DFT results

compound  symmetry  case  method  remark  result
PbSn4S5  I4  neutral S-on-Sn antisite, 30-atom cell, from the pure elements  HSE06  doubtful: it includes the strain energy of another functional's geometry  ΔE_f 0.8 eV
YTaN2  Pnma, #62  -  PET-MAD-S 1.6 (machine-learned potential)  -  volume 13 Å^3/atom
Rh4CoNi5  C2/m, #12  -  LDA  -  average DOS within approximately ±0.2 eV of the Fermi level 1.755 states/eV per atom; spin polarisation near the Fermi level -13.76 %; largest atomic spin magnetic moment 1.553 μB
CaLa2Ni2  Cmmm  (110) surface, 12.1 Å film  MS-PBEl  -  E_vac − E_F 2.4 eV